Simulation summary

Compound, Symmetry, Case, Theory, Remark, Transition level ε(1+/0) measured from the VBM [eV], Pressure coefficient of the energy separation from the VBM up to the (+1/0) level [meV/GPa], Pressure coefficient of E_C − ε(+1/0) [meV/GPa]
InGaZnO4, P2/m, "Ga on Zn's site next to N on O's site, with its cations ordered, in its lowest form at each charge", DD-r2SCAN, its two charges lie on unlike sites or axes; not checked against measurements, 2.07, -21, 44